Calculated properties

appearance of H⁺ from gaseous CF3OCHF2 under electron impact (co-products: CF3OCF2 + 2 e⁻), parent molecule: difluoromethyl trifluoromethyl ether / r²SCAN-D4//ωB97X-D3(BJ) / thermodynamic energy threshold E_thr at 0 K: 17.81 eV
process e⁻ + BH2(CF3) → BH2⁻ + CF3 (DEA, gas phase) / r²SCAN-D4//ωB97X-D3(BJ) (remark: not checked against measurements; a ground state's spin is unsure) / thermodynamic energy threshold E_thr at 0 K: 3.59 eV
appearance of H⁺ from gaseous SiHFBrI under electron impact (co-products: SiFBrI + 2 e⁻) / CCSD(T)//ωB97X-D3(BJ) (remark: not checked against measurements) / thermodynamic energy threshold E_thr at 0 K: 17.43 eV
gas-phase ion-pair formation e⁻ + SnCl2(NHMe2) → SnCl(NHMe2)⁺ + Cl⁻ + e⁻ / PBE0-D3(BJ)//ωB97X-D3(BJ) (remark: not checked against measurements) / thermodynamic energy threshold E_thr at 0 K: 6.62 eV
the gas-phase dissociative ionization e⁻ + Mo(NtBu)Br → Mo(NtBu)⁺ + Br + 2 e⁻ / ωB97M-V//ωB97X-D3(BJ) (remark: not checked against measurements) / thermodynamic energy threshold E_thr at 0 K: 10.30 eV
electron-impact ion-pair formation from gas-phase AlH2(NH2) yielding AlH2⁺ and NH2⁻ / r²SCAN-D4//ωB97X-D3(BJ) (remark: not checked against measurements) / thermodynamic energy threshold E_thr at 0 K: 11.17 eV
the gas-phase ion-pair formation e⁻ + SnMeCl2 → SnCl2⁻ + CH3⁺ + e⁻ / CCSD(T)//ωB97X-D3(BJ) (remark: not checked against measurements) / thermodynamic energy threshold E_thr at 0 K: 9.15 eV
the gas-phase dissociative electron attachment e⁻ + Ge(O)H2 → GeH2⁻ + O / CCSD(T)//ωB97X-D3(BJ) (remark: not checked against measurements) / thermodynamic energy threshold E_thr at 0 K: 3.57 eV